K3NpV2Se6 (C2/m, No. 12)
functional: r2SCAN+rVV10
K 3p orbital occupancy per atom: 6.0
occupied K 3p band center relative to the Fermi level: -14.36 eV
Np 6d orbital occupancy per atom: 2.3
Np 5f orbital occupancy per atom: 4.0
occupied Np 5f band center relative to the Fermi level: -1.08 eV
V 3d orbital occupancy per atom: 3.6

C5H8BrIN2OS (P-1)
functional: r2SCAN+rVV10
Br 4p orbital occupancy per atom: 5.5
centre of gravity of the occupied Br 4p states with respect to the top of the valence band: -1.12 eV

Sr2Rh12Ge7 (P-6, No. 174)
functional: r2SCAN
Rh 4d orbital occupancy per atom: 8.4
occupied Rh 4d band center relative to the Fermi level: -2.55 eV
Ge 4s orbital occupancy per atom: 1.4
occupied Ge 4s band center relative to the Fermi level: -9.44 eV
Ge 4p orbital occupancy per atom: 2.7
occupied Ge 4p band center relative to the Fermi level: -3.90 eV

Hf4Au2CN (P-3m1)
functional: r2SCAN
Hf 5d orbital occupancy per atom: 2.8
occupied Hf 5d band center relative to the Fermi level: -2.94 eV
Au 5d orbital occupancy per atom: 9.5
occupied Au 5d band center relative to the Fermi level: -4.83 eV
C 2p orbital occupancy per atom: 3.4
occupied C 2p band center relative to the Fermi level: -3.43 eV

CuHfSnS4 (Imma, No. 74)
functional: r2SCAN
Cu 3d orbital occupancy per atom: 9.7
occupied Cu 3d band center relative to the Fermi level: -2.19 eV
Hf 5d orbital occupancy per atom: 2.6
Sn 5s orbital occupancy per atom: 1.5
occupied Sn 5s band center relative to the Fermi level: -6.75 eV
Sn 5p orbital occupancy per atom: 1.8

Sc4Co3In (P4/mmm, No. 123)
functional: r2SCAN
In 5p orbital occupancy per atom: 2.5
occupied In 5p band center relative to the Fermi level: -2.56 eV

DyPt4In4 (P6_3/mmc, No. 194)
functional: r2SCAN
In 5p orbital occupancy per atom: 2.0
occupied In 5p band center relative to the Fermi level: -3.72 eV

Cs2RbKF4 (P2/m, No. 10)
functional: r2SCAN
Cs 5p orbital occupancy per atom: 5.9
centre of gravity of the occupied Cs 5p states with respect to the top of the valence band: -5.38 eV
Rb 4p orbital occupancy per atom: 6.0
centre of gravity of the occupied Rb 4p states with respect to the top of the valence band: -7.46 eV
K 3p orbital occupancy per atom: 6.0
centre of gravity of the occupied K 3p states with respect to the top of the valence band: -10.22 eV

PdPt9Sb2 (P4/mmm)
functional: r2SCAN
Pd 4d orbital occupancy per atom: 9.3
occupied Pd 4d band center relative to the Fermi level: -2.40 eV
Pt 5d orbital occupancy per atom: 9.0
occupied Pt 5d band center relative to the Fermi level: -3.34 eV
Sb 5s orbital occupancy per atom: 1.7
occupied Sb 5s band center relative to the Fermi level: -10.20 eV

BaDyFe4O7 (P21)
functional: r2SCAN+U
Ba 5p orbital occupancy per atom: 5.9
centre of gravity of the occupied Ba 5p states with respect to the top of the valence band: -12.58 eV
Dy 5d orbital occupancy per atom: 1.2
centre of gravity of the occupied Dy 5d states with respect to the top of the valence band: -4.32 eV
Fe 3d orbital occupancy per atom: 6.1
centre of gravity of the occupied Fe 3d states with respect to the top of the valence band: -4.25 eV

PdZrTe2 (P3m1, No. 156)
functional: r2SCAN+rVV10
Pd 4d orbital occupancy per atom: 9.2
centre of gravity of the occupied Pd 4d states with respect to the top of the valence band: -4.32 eV
Zr 4d orbital occupancy per atom: 2.8
centre of gravity of the occupied Zr 4d states with respect to the top of the valence band: -3.22 eV
Te 5s orbital occupancy per atom: 1.8
centre of gravity of the occupied Te 5s states with respect to the top of the valence band: -11.85 eV

AgAuGa4 (P4/mmm)
functional: r2SCAN
Ag 4d orbital occupancy per atom: 9.6
occupied Ag 4d band center relative to the Fermi level: -5.89 eV
Au 5d orbital occupancy per atom: 9.5
occupied Au 5d band center relative to the Fermi level: -5.76 eV
Ga 4s orbital occupancy per atom: 1.3
occupied Ga 4s band center relative to the Fermi level: -6.15 eV

Rb3PCl6 (P2_1/c, No. 14)
functional: r2SCAN+rVV10
Rb 4p orbital occupancy per atom: 6.0
centre of gravity of the occupied Rb 4p states with respect to the top of the valence band: -9.67 eV
P 3p orbital occupancy per atom: 2.3
Cl 3p orbital occupancy per atom: 5.5
centre of gravity of the occupied Cl 3p states with respect to the top of the valence band: -2.20 eV

BaPO3F (P2_1/c, No. 14)
functional: r2SCAN
F 2p orbital occupancy per atom: 5.6
centre of gravity of the occupied F 2p states with respect to the top of the valence band: -5.34 eV

Sr5In2Bi (I4/mcm, No. 140)
functional: r2SCAN
In 5s orbital occupancy per atom: 1.5
occupied In 5s band center relative to the Fermi level: -5.16 eV
In 5p orbital occupancy per atom: 3.3
occupied In 5p band center relative to the Fermi level: -1.03 eV
Bi 6s orbital occupancy per atom: 1.9
occupied Bi 6s band center relative to the Fermi level: -10.51 eV

K4CaBr6 (R-3c)
functional: r2SCAN+rVV10
K 3p orbital occupancy per atom: 6.0
centre of gravity of the occupied K 3p states with respect to the top of the valence band: -11.81 eV
Br 4p orbital occupancy per atom: 5.8
centre of gravity of the occupied Br 4p states with respect to the top of the valence band: -0.87 eV

RbGeB3O7 (Pna2_1, No. 33)
functional: r2SCAN
B 2p orbital occupancy per atom: 1.1
centre of gravity of the occupied B 2p states with respect to the top of the valence band: -4.81 eV
O 2p orbital occupancy per atom: 4.9
centre of gravity of the occupied O 2p states with respect to the top of the valence band: -2.75 eV

cubic Laves phase ErAl2
functional: r2SCAN
Er 5d orbital occupancy per atom: 2.2
occupied Er 5d band center relative to the Fermi level: -1.91 eV
Al 3p orbital occupancy per atom: 2.2
occupied Al 3p band center relative to the Fermi level: -3.19 eV

TlCoPaS3 (Cmcm, No. 63)
functional: r2SCAN
Tl 6s orbital occupancy per atom: 1.9
occupied Tl 6s band center relative to the Fermi level: -5.60 eV
Tl 6p orbital occupancy per atom: 0.8
Co 3d orbital occupancy per atom: 7.7
occupied Co 3d band center relative to the Fermi level: -2.47 eV
Pa 6d orbital occupancy per atom: 2.8

Hf2FeIr (P4/mmm, No. 123)
functional: r2SCAN
Hf 5d orbital occupancy per atom: 3.0
occupied Hf 5d band center relative to the Fermi level: -2.94 eV
Fe 3d orbital occupancy per atom: 6.9
occupied Fe 3d band center relative to the Fermi level: -1.77 eV
Ir 5d orbital occupancy per atom: 7.9
occupied Ir 5d band center relative to the Fermi level: -3.66 eV

La3Pd8Ga3 (C2/m, No. 12)
functional: r2SCAN
La 5d orbital occupancy per atom: 2.0
occupied La 5d band center relative to the Fermi level: -2.77 eV
La 4f orbital occupancy per atom: 0.2
occupied La 4f band center relative to the Fermi level: -2.28 eV
Pd 4d orbital occupancy per atom: 9.3
occupied Pd 4d band center relative to the Fermi level: -3.17 eV

Na2Cu2MnTe4 (C2/m, No. 12)
functional: r2SCAN
Cu 3d orbital occupancy per atom: 9.8
occupied Cu 3d band center relative to the Fermi level: -2.57 eV
Mn 3d orbital occupancy per atom: 5.4
occupied Mn 3d band center relative to the Fermi level: -3.38 eV
Te 5s orbital occupancy per atom: 1.8
occupied Te 5s band center relative to the Fermi level: -11.16 eV

La3PuS4 (C2/m, No. 12)
functional: r2SCAN
La 5d orbital occupancy per atom: 2.1
La 4f orbital occupancy per atom: 0.2
occupied La 4f band center relative to the Fermi level: -2.52 eV
Pu 6d orbital occupancy per atom: 2.0
Pu 5f orbital occupancy per atom: 5.6
occupied Pu 5f band center relative to the Fermi level: -0.90 eV

FePdAs6 (C2/m, No. 12)
functional: r2SCAN
Fe 3d orbital occupancy per atom: 7.0
occupied Fe 3d band center relative to the Fermi level: -1.81 eV
Pd 4d orbital occupancy per atom: 9.0
occupied Pd 4d band center relative to the Fermi level: -4.59 eV
As 4s orbital occupancy per atom: 1.7
occupied As 4s band center relative to the Fermi level: -11.34 eV

BaNi2S3 (Cmcm, No. 63)
functional: r2SCAN
Ba 5p orbital occupancy per atom: 6.0
centre of gravity of the occupied Ba 5p states with respect to the top of the valence band: -13.08 eV
Ni 3d orbital occupancy per atom: 8.6
centre of gravity of the occupied Ni 3d states with respect to the top of the valence band: -2.56 eV
S 3p orbital occupancy per atom: 4.9
centre of gravity of the occupied S 3p states with respect to the top of the valence band: -3.52 eV

Sc3Cu2In (P4/mmm, No. 123)
functional: r2SCAN
In 5p orbital occupancy per atom: 2.6
occupied In 5p band center relative to the Fermi level: -2.60 eV

Ti4CrMn5 (P4/mmm, No. 123)
functional: r2SCAN
Ti 3d orbital occupancy per atom: 3.0
occupied Ti 3d band center relative to the Fermi level: -1.75 eV
Cr 3d orbital occupancy per atom: 5.0
occupied Cr 3d band center relative to the Fermi level: -2.74 eV
Mn 3d orbital occupancy per atom: 5.8
occupied Mn 3d band center relative to the Fermi level: -2.20 eV

SrPd4Ag (F-43m, No. 216)
functional: r2SCAN
Pd 4d orbital occupancy per atom: 9.4
occupied Pd 4d band center relative to the Fermi level: -2.47 eV
Ag 4d orbital occupancy per atom: 9.9
occupied Ag 4d band center relative to the Fermi level: -4.22 eV

ordered SrIn0.5Al1.5 (Cm, No. 8)
functional: r2SCAN
In 5s orbital occupancy per atom: 1.2
occupied In 5s band center relative to the Fermi level: -6.13 eV
In 5p orbital occupancy per atom: 2.6
occupied In 5p band center relative to the Fermi level: -2.52 eV
Al 3p orbital occupancy per atom: 2.5
occupied Al 3p band center relative to the Fermi level: -2.56 eV

NaBaPuCl6 (P-31c, No. 163)
functional: r2SCAN+U
Ba 5p orbital occupancy per atom: 6.0
centre of gravity of the occupied Ba 5p states with respect to the top of the valence band: -12.18 eV
Pu 6d orbital occupancy per atom: 1.8
Pu 5f orbital occupancy per atom: 5.2
centre of gravity of the occupied Pu 5f states with respect to the top of the valence band: -0.54 eV
Cl 3p orbital occupancy per atom: 5.6

ordered ZrGe0.5Si0.5 (P2_1/m, No. 11)
functional: r2SCAN
Si 3p orbital occupancy per atom: 2.8
occupied Si 3p band center relative to the Fermi level: -3.79 eV

MgGe(SO4)3 (R3c, No. 161)
functional: r2SCAN
Ge 4s orbital occupancy per atom: 0.6
centre of gravity of the occupied Ge 4s states with respect to the top of the valence band: -10.61 eV
Ge 4p orbital occupancy per atom: 1.1
centre of gravity of the occupied Ge 4p states with respect to the top of the valence band: -7.74 eV
S 3p orbital occupancy per atom: 1.2
centre of gravity of the occupied S 3p states with respect to the top of the valence band: -6.32 eV